{"compound": "orthorhombic AlYCaBaPo₅", "space_group": "No. 36", "system": "Hᵢ defect", "method": "the study of a defect (r2SCAN, against HSE06's band edges)", "energy of formation of the defect with the Fermi energy at the gap centre, in the growth limit that favours it [eV]": 1.50}
{"compound": "rhombohedral La₃AsS₃", "space_group": "No. 161", "method": "HSE", "computed band-gap energy [eV]": 1.43}
{"compound": "orthorhombic TaCu₃Te₂Se₂", "space_group": "No. 35", "method": "HSE06+D3", "computed E_g (direct) [eV]": 1.93, "theoretical density [g cm⁻³]": 7.09, "energy above the convex hull of competing phases [meV/atom]": 186}
{"compound": "trigonal UCeCaO₆", "space_group": "No. 156", "method": "GGA-PBEsol", "volume per atom [Å³ per atom]": 12.9}